Calculations on MgGa2Sb2Te (space group Imm2) with r2SCAN+rVV10 yield a bulk modulus of 48 GPa.
With r2SCAN+rVV10, we obtain for HgVO3 (space group P-1) a bulk modulus of 62 GPa.
Calculations on GaSeI (space group R3m, no. 160) with r2SCAN+D4 yield a bulk modulus of 25 GPa.
Calculations on Ti₂CBi₂ (space group R-3m, no. 166) with DFT-r2SCAN yield a bulk modulus of 49 GPa.